First-principles data

formula	space group	case	method	remark	result
PtTe5(100) surface	Cmmm, No. 65	4.1 Å film	r2SCAN+SOC	doubtful: it includes the strain energy of another functional's geometry	surface energy 0.37 J/m²
HgZnTe2	C222, No. 21	neutral interstitial Te, 24-atom cell, from the pure elements	r2SCAN	doubtful: the cell may not be fully relaxed	defect formation energy 2.11 eV
MnIr2Al3	P4/mmm, No. 123	substitutional Ge impurity at the Al site (8-fold site), 1 in 12	LDA	-	density of states within about 0.4 eV of the Fermi level 0.363 states/eV per atom; spin polarisation near the Fermi level -18.57 %; net spin moment of the cell 9.033 μB; largest spin moment on one atom 2.220 μB
Ba4Mg4Pb3Ge	I4mm, No. 107	-	rSCAN	-	density of states within about 0.4 eV of the Fermi level 0.169 states/eV per atom
In3GaAs2SbP	C2, No. 5	-	MACE-MPA-0 (machine-learned potential)	-	volume 28.7 Å³ per atom
Nb2CuCS2	P3m1, No. 156	neutral Cu antisite on the Nb site (3-fold site), 24-atom cell	PBEsol	-	density of states within about 0.4 eV of the Fermi level 0.314 states/eV per atom
Fe2Pd3Au(110) surface	P4/mmm, No. 123	7.7 Å film	LDA	-	work function 4.95 eV
Li8Pb3(110) surface	C2/m, No. 12	12.1 Å film	r2SCAN	-	mean distance to the nearest neighbour 2.739 Å; distance between the film's outermost nuclei 11.33 Å; shortest distance between two atoms 2.624 Å